{"formula": "Al on Ga's site near the interface of amorphous Al2O3 on amorphous InGa3Zn2O8", "case": "2.1 Å into the amorphous InGa3Zn2O8 from interface 1, at a site bonded to 4 O", "xc": "HSE06", "remark": "one site in one model; shallow levels aren't counted", "charge state stable throughout the band gap of amorphous InGa3Zn2O8 [e]": 0.00}